Simulation summary

## TaCo3 (space group I4/mmm), W(Ta), 1 of 8 replaced
r²SCAN results
substitutional energy: 0.7 eV

## Ni2AgIn (space group P-3m1), Ge substituting for In (6-fold site), 1 in 9
N12 results
remark: doubtful: it includes the strain energy of another functional's geometry
substitutional energy: -0.6 eV

## Ca3Ru4Ge4 (space group I-43m), Si(Ge), 1 of 12 replaced
PET-OMat-S (machine-learned potential) results
substitutional energy: -0.4 eV

## Ta2RuPt (space group I4/mmm), Fe(Ru), 1 of 8 replaced
PET-OMat-S (machine-learned potential) results
substitutional energy: 0.7 eV

## Ta2NbV2N5 (space group P3m1), W substituting for V (site 1 of 2), 1 in 8
PBEsol results
substitutional energy: 1.2 eV

## ScOF (space group Pnma), P(O), 1 of 16 replaced
HSE06 results
substitutional energy: 8.8 eV

## Hf3NbAl8 (space group Cm), Ga(Al) (site 2 of 4), 1 of 24 replaced
r2SCAN+SOC results
remark: doubtful: it includes the strain energy of another functional's geometry
substitutional energy: 0.0 eV

## Ca3SnF2 (space group Cmcm), Na(Ca) (4-fold site), 1 of 12 replaced
PBEsol+D3 results
remark: doubtful: it includes the strain energy of another functional's geometry
substitutional energy: 1.2 eV

## H3GaNF3 (space group C2), Al substituting for Ga, 1 in 6
r2SCAN+D4 results
substitutional energy: -3.5 eV

## Zr4TiC5 (space group C2/m), Sc substituting for Zr (site 1 of 2), 1 in 12
HSE06 results
remark: doubtful: it includes the strain energy of another functional's geometry
substitutional energy: 1.2 eV

## Sc2SiS (space group Cmcm), Ge(Si), 1 of 8 replaced
SevenNet-0 (machine-learned potential) results
substitutional energy: 0.1 eV

## ordered CuBS1.5Se0.5 (space group C2), Te(S) (site 2 of 2), 1 of 12 replaced
PBEsol results
substitutional energy: 1.7 eV

## Pb2SnS2Se (space group Pm), P substituting for S (site 4 of 4), 1 in 8
r2SCAN+SOC results
substitutional energy: 1.5 eV

## MnB (space group Cmcm), Ni(Mn), 1 of 12 replaced
HSE06 results
remark: doubtful
substitutional energy: -0.1 eV

## Cu5Se2O (space group P21/m), S substituting for Se, 1 in 8
SG4 results
remark: doubtful: it includes the strain energy of another functional's geometry
substitutional energy: -0.1 eV

## Heusler LiNi2Ge, Zn(Ni), 1 of 16 replaced
r2SCAN-L results
remark: doubtful: it includes the strain energy of another functional's geometry
substitutional energy: 0.6 eV

## ordered Sr0.75Ca0.25Al2 (space group P3m1), Na(Sr) (next to 12 Al and 4 Sr), 1 of 9 replaced
PET-MAD-S 1.6 (machine-learned potential) results
substitutional energy: 0.8 eV

## MgIn2Po4 (space group I-4), Cd substituting for Mg, 1 in 5
r²SCAN results
substitutional energy: 0.7 eV

## Hf3Zr2Ge3 (space group P63/mcm), Ga(Ge), 1 of 12 replaced
r²SCAN results
substitutional energy: 0.5 eV

## Sn3Ge4SeTe6 (space group R3m), As(Se), 1 of 4 replaced
SG4 results
remark: doubtful: it includes the strain energy of another functional's geometry
substitutional energy: 0.7 eV

## CaSc2Zn9 (space group C2/m), Au(Zn) (site 2 of 3), 1 of 27 replaced
r²SCAN results
substitutional energy: -0.5 eV

## Sr5Ga5Bi (space group P-6m2), In(Bi), 1 of 4 replaced
SG4 results
remark: doubtful: it includes the strain energy of another functional's geometry
substitutional energy: 1.1 eV

## K3Na3Nb8P5O35 (space group R32), Cl(O) (site 6 of 7), 1 of 35 replaced
LDA results
remark: doubtful: it includes the strain energy of another functional's geometry
substitutional energy: 3.8 eV

## CoIrSi4 (space group P4/mmm), Au(Ir), 1 of 4 replaced
SevenNet-0 (machine-learned potential) results
substitutional energy: 1.7 eV

## Y2BiO2 (space group I4/mmm), In substituting for Bi, 1 in 5
HSE06 results
substitutional energy: 1.1 eV

## MgNbPd6 (space group P4/mmm), Ti(Nb), 1 of 4 replaced
SG4 results
remark: doubtful: it includes the strain energy of another functional's geometry
substitutional energy: -0.5 eV

## Sc2MnS4 (space group C2/m), N(S) (4-fold site), 1 of 16 replaced
r²SCAN results
substitutional energy: 2.3 eV

## GaSn2Sb (space group I-42d), In(Ga), 1 of 8 replaced
SevenNet-l3i5 (machine-learned potential) results
substitutional energy: 0.3 eV

## BaSb₂B₂O₇ (space group R32, rhombohedral), Zn at the B position, 1 of 6 replaced
HSE06 results
remark: doubtful: the cell isn't fully relaxed
substitutional energy: 4.8 eV

## Si2CN4 (space group Pc), vanadium-for-silicon substitution, 1 of 8 replaced
SCAN results
remark: doubtful: it includes the strain energy of another functional's geometry
substitutional energy: 1.6 eV

## ordered Cd0.5Hg0.5S0.25Te0.75 (space group Pmm2), As(Te) (site 1 of 3), 1 of 12 replaced
PET-OMat-S (machine-learned potential) results
substitutional energy: 1.0 eV

## PtCoO2 delafossite, Si(Co), 1 of 7 replaced
r²SCAN results
substitutional energy: -2.7 eV